DFT results

* Au2Ga2Te3Se in C2, #5: r2SCANh (remark: doubtful: it includes the strain energy of another functional's geometry) mixing enthalpy with respect to I-42d AuGaTe2 and I-42d AuGaSe2 8.672 meV per atom